{"formula": "InTe2", "sg": "P-3m1", "case": "-2% biaxial strain in the (001) plane", "xc": "PBE", "strain normal to the (001) plane [%]": 2.352}
{"formula": "ZnPbSSe", "sg": "P3m1", "case": "-1.5% [1-100] uniaxial strain", "xc": "MACE-MPA-0+D3(BJ) (machine-learned potential)", "volume [Å³ per atom]": 25.1}
{"formula": "ZnSiN2", "sg": "P-6m2", "xc": "optB88-vdW", "volume [Å³ per atom]": 12.5}
{"formula": "ZnPd2Ni", "sg": "P4/mmm", "xc": "MACE-MPA-0 (machine-learned potential)", "energy of formation [eV per atom]": -0.25}
{"formula": "rock-salt NiO", "case": "(001)-plane biaxial strain: -2%", "xc": "PBEsol", "remark": "not the ground state", "net moment [μB per atom]": 0.53}
{"formula": "Y4Sb2Te3", "sg": "P-43m", "xc": "r2SCAN", "density [g/cm³]": 4.405, "mean distance to the nearest neighbour [Å]": 3.021, "lattice constant a [Å]": 7.180, "mean distance from the Sb site to its 4 nearest neighbours [Å]": 3.109}
{"formula": "Sn2AuNi5", "sg": "Amm2", "case": "-1.5% [010] uniaxial strain", "xc": "PET-OMat-S (machine-learned potential)", "energy relative to the unstrained cell [meV/atom]": 1.390, "uniaxial stress, positive in tension [GPa]": -2.258}
{"formula": "SnPbMg2Li4", "sg": "R-3m", "case": "-1.5% [0001] uniaxial strain", "xc": "PBE", "volume [Å³ per atom]": 18.9}
{"formula": "AgCo2Ir", "sg": "P4/mmm", "xc": "PBE", "density of states within about 0.2 eV of the Fermi level [states/eV per atom]": 1.161, "mean Fermi velocity [10⁵ m/s]": 3.189, "spin polarisation near the Fermi level [%]": -55.44, "largest spin moment on one atom [μB]": 1.921, "Drude plasma energy (mean over directions) [eV]": 6.115, "Drude plasma energy (in the basal plane) [eV]": 6.039}
{"formula": "GeSi3O8", "sg": "C2/m", "case": "+2% biaxial strain in the (010) plane, other dimensions held", "xc": "PBE", "hole mass (harmonic mean over directions) [m_e]": 1.393, "energy relative to the unstrained cell [meV/atom]": 9.487, "mean in-plane stress, positive in tension [GPa]": 8.566}
{"formula": "Ta2Si", "sg": "I4/mcm", "case": "+1.5% biaxial strain in the (100) plane", "experimental value": "unstrained Ta2Si (Al2Cu type, tetragonal, I4/mcm): a = 6.157, c = 5.039 Å; unstrained Ta2Si (tetragonal, I4/mcm): density = 13.54 g/cm³ (X-ray density)", "xc": "PBEsol", "lattice constant c [Å]": 5.113, "density [g/cm³]": 13.42, "mean distance to the nearest neighbour [Å]": 2.604, "shortest distance from Si to its first shell of neighbours [Å]": 2.557, "longest distance from Si to its first shell of neighbours [Å]": 2.634, "strain normal to the (100) plane [%]": -1.416}
{"formula": "GeSSe", "sg": "P3m1", "xc": "PET-OMat-S+D3(BJ) (machine-learned potential)", "volume [Å³ per atom]": 21.2}
{"formula": "B4NPSb2", "sg": "R3m", "xc": "PET-OMat-S (machine-learned potential)", "volume [Å³ per atom]": 13.7}
{"formula": "PbTiBa2O6", "sg": "P4/mmm", "xc": "PW91", "hole mass (harmonic mean over directions) [m_e]": 1.284}
{"formula": "B2NP", "sg": "R3m", "case": "+1.6% [0001] uniaxial strain", "xc": "rev-vdW-DF2", "volume [Å³ per atom]": 9.0}
{"formula": "H2Mg2SiO5", "sg": "Imm2", "case": "+2% equibiaxial strain in (001), other strain components zero", "xc": "r2SCAN", "mean electron mass [electron masses]": 0.47}
{"formula": "KNbO3", "sg": "Amm2", "xc": "PBE0@PBE", "computed band gap [eV]": 4.49}
{"formula": "ReTaS3Te", "sg": "P3m1", "xc": "LDA", "density of states within about 0.2 eV of the Fermi level [states/eV per atom]": 0.737}
{"formula": "GaFeLa2O6", "sg": "R-3", "xc": "PBE", "remark": "doubtful", "hole mass (harmonic mean over directions) [m_e]": 1.125}
{"formula": "Sn2Ni2La", "sg": "I4/mmm", "xc": "MACE-MPA-0 (machine-learned potential)", "volume [Å³ per atom]": 21.3}
{"formula": "Cu3TaTi2", "sg": "P3m1", "xc": "PBE", "remark": "doubtful: it includes the strain energy of another functional's geometry", "energy of formation [eV per atom]": 0.20}
{"formula": "Zn3MgO4", "sg": "P3m1", "case": "(0001)-plane biaxial strain: -3.6%", "xc": "PBEsol", "remark": "doubtful: the differences between the cells may be largely numerical noise or rounding", "mean electron mass [electron masses]": 0.20}
{"formula": "HfZn4SiO8", "sg": "I-4", "xc": "mBJ", "remark": "doubtful", "hole mass (harmonic mean over directions) [m_e]": 3.211}
{"formula": "SnSi4CGe4", "sg": "Cm", "case": "(001)-plane biaxial strain: +1.6%", "xc": "r2SCAN", "density of states within about 0.2 eV of the Fermi level [states/eV per atom]": 0.077, "energy relative to the unstrained cell [meV/atom]": 5.424, "mean in-plane stress, positive in tension [GPa]": 2.747}